Computed values

With r²SCAN+rVV10, we obtain for the (001) surface of Ti2Ag in I4/mmm (11.9 Å film) (remark: doubtful: it includes the strain energy of another functional's geometry) a surface energy γ of 3.17 J/m².
With PET-OMAD-S (machine-learned potential), we obtain for the TiNbC2 (11-20) surface in #166 (7.7 Å film) a surface energy γ of 3.65 J/m².
Calculations on the ordered Ta0.5Nb0.5C (11-20) surface in #187 (9.2 Å film) with MACE-MPA-0 (machine-learned potential) yield a surface energy γ of 2.21 J/m².
Calculations on the ordered In0.5Ga0.5N (11-20) surface in #166 (6.3 Å film) with r2SCAN yield a surface energy γ of 1.52 J/m².
With PET-OMat-S (machine-learned potential), we obtain for the ordered Ni2Ge0.5Si0.5 (010) surface in #31 (5.0 Å film) a surface energy γ of 1.79 J/m².
Calculations on the ZrPtSi2 (100) surface in #31 (8.1 Å film) with LDA (remark: doubtful: it includes the strain energy of another functional's geometry) yield a surface energy γ of 1.48 J/m².
Calculations on the (0001) surface of Mo3InSe3 in P63/m (4.5 Å film) with LDA yield a surface energy γ of 1.07 J/m².
With LDA (VWN), we obtain for the θ-tantalum(III) nitride (11-20) surface (8.8 Å film) (remark: doubtful: it includes the strain energy of another functional's geometry) a surface energy γ of 3.61 J/m².
Calculations on the LiBiI4 (110) surface in #74 (12.5 Å film) with PBE yield a surface energy γ of 0.09 J/m².
With PET-OMat-S (machine-learned potential), we obtain for the (010) surface of InGa2AlP4 in Cm (7.8 Å film) a surface energy γ of 0.62 J/m².
With PET-MAD-S 1.6 (machine-learned potential), we obtain for the (11-20) surface of LiGaS2 in P3m1 (15.2 Å film) a surface energy γ of 0.26 J/m².
Calculations on the In2NP (11-20) surface in #156 (5.8 Å film) with MACE-MPA-0+D3(BJ) (machine-learned potential) yield a surface energy γ of 0.82 J/m².
Calculations on the (11-20) surface of Ga2Al3As5 in Cm (4.0 Å film) with LDA (remark: doubtful: it includes the strain energy of another functional's geometry) yield a surface energy γ of 0.72 J/m².
Calculations on the Mg5ZnO6 (100) surface in #12 (19.0 Å film) with PBEsol yield a surface energy γ of 1.00 J/m².
With PBE, we obtain for the TiMoN2 (11-20) surface in #187 (5.8 Å film) a surface energy γ of 2.05 J/m².
With WC, we obtain for the PbBi (001) surface in #225 (16.0 Å film) (remark: doubtful: it includes the strain energy of another functional's geometry) a surface energy γ of 0.32 J/m².
With PBE, we obtain for the Pt2Si3 (0001) surface in #194 (18.0 Å film) (remark: doubtful: it includes the strain energy of another functional's geometry) a surface energy γ of 1.16 J/m².
Calculations on the CoNiGeSi (001) surface in #11 (5.8 Å film) with r2SCAN (remark: doubtful: it includes the strain energy of another functional's geometry) yield a surface energy γ of 1.82 J/m².
With MACE-MPA-0 (machine-learned potential), we obtain for the (11-20) surface of Si2CGe in R3m (5.0 Å film) a surface energy γ of 0.86 J/m².
Calculations on the Fe3CoPdNi (010) surface in #38 (3.7 Å film) with EAM (force field) yield a surface energy γ of 1.74 J/m².
With MACE-MPA-0 (machine-learned potential), we obtain for the CoPd (11-20) surface in #187 (5.3 Å film) a surface energy γ of 1.65 J/m².
With PBE, we obtain for the columbite titanium(IV) oxide (010) surface (8.4 Å film) a surface energy γ of 0.80 J/m². When TiO2 (rutile, P42/mnm) is measured, the mean surface energy is 2.2 J/m² (calorimetry).
Calculations on the In2Al3AsSb4 (11-20) surface in #160 (8.9 Å film) with PBE+D3(BJ) (remark: doubtful: it includes the strain energy of another functional's geometry) yield a surface energy γ of 0.57 J/m².
Calculations on the ordered Hg0.5Mg0.5S (110) surface in #123 (10.7 Å film) with PBE (remark: doubtful: it includes the strain energy of another functional's geometry) yield a surface energy γ of 0.17 J/m².
Calculations on the KO3Br (11-20) surface in #160 (11.8 Å film) with PET-OMat-S (machine-learned potential) yield a surface energy γ of 0.10 J/m².
With PET-OMat-S+D3(BJ) (machine-learned potential), we obtain for the LiGdSe2 (11-20) surface in #166 (8.1 Å film) a surface energy γ of 0.97 J/m².
Calculations on the B2 NiMn (110) surface (4.1 Å film) with WC (remark: doubtful: it includes the strain energy of another functional's geometry) yield a surface energy γ of 2.28 J/m².
Calculations on the alpha-gallium sesquioxide (0001) surface (13.4 Å film) with SevenNet-l3i5 (machine-learned potential) yield a surface energy γ of 0.85 J/m².
Calculations on the dicalcium nitride hydride (10-10) surface in #164 (9.0 Å film) with vdW-DF-C09 yield a surface energy γ of 1.13 J/m².
Calculations on the mercury(II) telluride (110) surface in #216 (14.1 Å film) with PET-OMat-S+D3(BJ) (machine-learned potential) yield a surface energy γ of 0.26 J/m².
With r2SCAN, we obtain for the (100) surface of Pt2Mo-type VNi2 in Immm (6.2 Å film) a surface energy γ of 2.88 J/m².
Calculations on the CoCu2 (001) surface in #139 (5.6 Å film) with MEAM (force field) yield a surface energy γ of 1.40 J/m².